Calculated properties

A Zn atom (bonded to 4 O; 2.28 Å from the defect) at interstitial H (charge -1; as a hydroxyl; nearest metals Zn at 2.3 Å, In at 2.5 Å, In at 2.6 Å, In at 2.7 Å and In at 2.9 Å) in InGaZnO4 (amorphous, quench rate = 270 K/ps) was studied in LAK on r2SCAN geometries (remark: such values missed their lab check; a learned potential made the glass; metals trap two of the electrons, and in HSE06 such forms are almost never as stable as charge +1), where its ⁶⁷Zn C_Q equals 28.3 MHz.